DFT results

Crystal & Space group & System & Method & Remark & Result \\
\hline
amorphous In-Ga mixed oxide with a molar In-to-Ga ratio of 1:5 & - & O atom (neighbours Ga at 1.84 Å (which has 4 O), Ga at 1.92 Å (6 O), In at 2.14 Å (6 O); 2.31 Å from the defect) at interstitial H (charge 0; as H on metal; nearest metals Ga at 2.2 Å, In at 2.8 Å, Ga at 2.8 Å, Ga at 3.0 Å and Ga at 3.1 Å) & r2SCAN & a learned potential made the glass; the structure isn't a minimum in HSE06; this form is never the stable one in HSE06 & s-channel spin population in the atom's projector augmented-wave sphere 0.004 electrons; α minus β p-electron population in the atom's PAW sphere 0.049 electrons \\
amorphous In-Ga-Zn-O (In:Ga:Zn = 1:4:1) & - & O atom (bonded to 2 Ga and 1 Zn; 2.85 Å from the defect) at an O vacancy holding two H (charge 0; as two H on metals; the missing O was bonded to 3 Ga; nearest metals Ga at 1.8 Å, Ga at 2.0 Å, Ga at 2.4 Å, Ga at 2.8 Å and Zn at 3.2 Å) & r2SCAN & not checked against measurements; a learned potential made the glass; with the core hole its sign may differ & initial-state O 1s core-level binding energy shift relative to the O average in the defect-free film -0.08 eV; initial-state oxygen 1s core-electron binding energy minus that of the same atom without the defect -0.06 eV \\
single gas-phase pair of neutral Zn and Au atoms & - & for the lowest state found, signed by the polarity of the gold end & scalar-relativistic r²SCAN & - & dipole moment at R = 0.8 Å -0.24 D; dipole moment at R = 0.9 Å 0.30 D; dipole moment at R = 1 Å 0.63 D; dipole moment at R = 1.1 Å 0.58 D; dipole moment at R = 1.2 Å -0.03 D; dipole moment at R = 1.3 Å -0.10 D \\
YZnGa & P63/mmc & r2SCAN structure & LAK & - & average Fermi velocity 6.19 ×10⁵ m/s \\